First-principles data

We ran HSE06, on the structure from r2SCAN, of the electrons alone, at long wavelengths on O9Re2Sn (C2/c, No. 15) and found that its refractive index in HSE06 is 1.745 and its birefringence in HSE06 is 0.044.